Computed values

| Compound | Symmetry | Case | Theory | Remark | Defect level (0/-1) above E_v with +2% biaxial strain in the (001) plane, in the energetically preferred orientation [eV] |
|---|---|---|---|---|---|
| diamond cubic Si | Fd-3m | Se on Si's site next to a vacancy of Si, in its lowest form at each charge | DFT-HSE06 | the spin is unsure; a charge isn't stable at this strain | 0.866 |